Calculated properties

(40-41)-oriented rhombohedral Ni13Pd3B surface in R-3m by r2SCAN => surface formation energy 2.0 J/m^2
(110)-oriented cubic ordered K0.5Li0.5Ba0.5Ca0.5H3 surface in F-43m by r2SCAN => surface formation energy 0.4 J/m^2
(001)-oriented monoclinic (NH4)3MgZn4In2F15 surface in C2 by r2SCAN => surface formation energy 0.5 J/m^2
(010)-oriented orthorhombic K2Zn3Se4 surface in Ibam by r2SCAN => surface formation energy 0.3 J/m^2
Ag16Mg7SnGe8Se32 in P-4, (201) surface by r2SCAN => surface formation energy 0.3 J/m^2
(001)-oriented orthorhombic Y3Zr2Sn2Sb surface in Cmcm by r2SCAN => surface formation energy 1.3 J/m^2
Ni2Pt2Zn3Ge in P4/mmm, (110) surface, no spin by r2SCAN => surface formation energy 1.4 J/m^2
(010)-oriented orthorhombic CaGeI4 surface in Cmmm by r2SCAN => surface formation energy 0.1 J/m^2
(0001)-oriented hexagonal Ti3SnN2 surface in P63/mmc by r2SCAN => surface formation energy 1.5 J/m^2
B2 NiAl in Pm-3m, (211) surface, no spin by r2SCAN => surface formation energy 2.1 J/m^2
(001)-oriented monoclinic Cu2HgSnSe2S2 surface in C2 by r2SCAN => surface formation energy 0.4 J/m^2
Zr6O11 in Pmm2, (013) surface by r2SCAN => surface formation energy 1.2 J/m^2
(100)-oriented tetragonal Sr3Nb2O7 surface in I4/mmm by r²SCAN+rVV10 => surface formation energy 1.4 J/m^2
TlRh2O4 in Fd-3m, (100) surface by r2SCAN => surface formation energy 0.9 J/m^2
La2NiPtO6 in P21/c, (10-1) surface by r2SCAN => surface formation energy 1.5 J/m^2
(001)-oriented triclinic ordered W0.5Mo0.5O3 surface in P-1 by r²SCAN+U+rVV10 => surface formation energy 0.5 J/m^2